## B4CoCr6Fe (space group Amm2), (001) plane strained biaxially by +1.6%, remaining dimensions unchanged
r2SCAN results
density of states within about 0.4 eV of the Fermi energy: 0.738 states/eV per atom
strain energy: 10.31 meV/atom
average in-plane stress (tensile positive): 11.25 GPa

## TiSn3S7Se (space group R3m), +2% uniaxial strain along [0001]
r2SCAN results
average electron effective mass: 0.57 m₀

## Cd3Hg2Se6Sn (space group C2)
PBEsol results
density of states within about 0.4 eV of the Fermi energy: 0.159 states/eV per atom

## CaLaMg2 (space group Fm-3m)
PBEsol results
heat of formation: -0.09 eV atom⁻¹